Computed values

Task: estimate the DFT-HSE06 result for a C–C defect pair (C$_{O}$–C$_{O}$) in alpha-Al$_2$O$_3$ in R-3c, no. 167 (charge +1, spin 1/2, about C1 symmetry, nucleus: Al with 5 O at 1.83 to 2.06 Å and 1 C at 2.09 Å, 2.09 Å from the atom with the most spin).
Answer: quadrupole coupling constant C$_Q$(²⁷Al) -6.85 MHz, quadrupolar asymmetry parameter η$_Q$ 0.82, net spin within the atom's Voronoi cell 0.061 electrons, integrated s spin density inside the atomic PAW sphere 0.015 electrons, net p-electron spin within the atom's projector augmented-wave sphere 0.024 electrons and d-projected spin magnetization within the atom's PAW sphere 0.011 electrons

Task: estimate the DD-PBE0 on HSE06 geometries result for a Ca–Ca defect pair (Ca$_{Al}$–Ca$_{Al}$) in Al1 N1 (charge 0, spin 1, about C1 symmetry, nucleus: Al with 4 N at 1.85 to 1.90 Å, 3.45 Å from the atom with the most spin).
Answer: quadrupole coupling constant C$_Q$(²⁷Al) 6.36 MHz and net spin within the atom's Voronoi cell -0.007 electrons